Simulation summary

Compound; Case; Functional; Remark; Infrared band strength per cell for out-of-plane polarisation [km/mol]
α-cristobalite SiO2(101) with 4.9 single silanols per nm²; "band of the rock of CH2 bonded to C and N (mixed with the rock of CH3 bonded to C; the 3rd highest in wavenumber of 3 such; 3 modes per cell) at the reacting site after the step O-H* + Hf(NEt2)4 → O-Hf(NEt2)3* + HNEt2, 1.6 nm² cell"; r2SCAN+rVV10; "not checked against measurements; the product may have lower forms"; 4.9